First-principles data

compound	space group	functional	real part of the dielectric function at 633 nm	ε2 at 633 nm
orthorhombic Ti3IrO	Cmcm	DFT-r2SCAN	1.7	22
hexagonal ScNi7	P-6m2	DFT-r2SCAN	-9.8	17
tetragonal Y2MgCu4Ga3	P-4m2	DFT-r2SCAN	-9.8	7.0
tetragonal BaCu4S4	I4/m	DFT-r2SCAN	1.9	1.2
cubic Na3Zn4F12	Im-3	DFT-r2SCAN	1.1	0.60
BiScSbO6	P-31c	DFT-r2SCAN	4.9	1.9
orthorhombic ScZr2Ni4Ge4	Immm	DFT-r2SCAN	6.0	20
L12 Pt3Sn	Pm-3m	DFT-r2SCAN	15	48
tetragonal MgMnNi2C	P4/mmm	DFT-r2SCAN	-0.30	22
monoclinic Ba6ON2F3	C2/m	DFT-r2SCAN	3.5	0.78
rhombohedral Ta3V3Ir2	R32	DFT-r2SCAN	-3.7	43
orthorhombic Zr3RhPd2	Cmmm	DFT-r2SCAN	-7.1	11
Ba2ZnGa3	Fmmm	DFT-r2SCAN	-3.5	7.0
orthorhombic CaZnGa2	Cmcm	DFT-r2SCAN	-3.2	29
monoclinic CaLa2YAs4	P2/m	r²SCAN+rVV10	4.0	6.2
orthorhombic Y6NiRh5	Cmmm	DFT-r2SCAN	-4.8	9.3
monoclinic Pt4GaBi5	C2/m	DFT-r2SCAN	-6.7	23
orthorhombic Sr2MgCu	Amm2	DFT-r2SCAN	-9.2	6.1
hexagonal SrCo2Al9	P6/mmm	DFT-r2SCAN	6.6	36
BaSrPd	C2/m	r²SCAN+rVV10	-2.8	8.2
hexagonal MnBe2	P63/mmc	DFT-r2SCAN	0.15	20
B2 NiAl	-	DFT-r2SCAN	1.7	6.2
PtSe	R-3m	r²SCAN+rVV10	2.8	18
tetragonal HfZrMoRh	P4mm	DFT-r2SCAN	-2.2	22
cubic PtAgZn2	Fm-3m	DFT-r2SCAN	-16	3.1
orthorhombic RhCuZnGa	Pmmm	DFT-r2SCAN	-4.8	7.8
rhombohedral CaNi2CuGa4	R-3m	DFT-r2SCAN	-2.8	11
orthorhombic Ir2Te2BrCl	Pmm2	r²SCAN+rVV10	5.1	3.6
tetragonal LaPd2As2	P4/nmm	DFT-r2SCAN	3.3	12
hexagonal LiDyGe	P-62m	DFT-r2SCAN	12	22
orthorhombic La2Pt9Ga	Cmmm	DFT-r2SCAN	-5.8	28
tetragonal Ti5NiZn4	P4/mmm	DFT-r2SCAN	1.3	17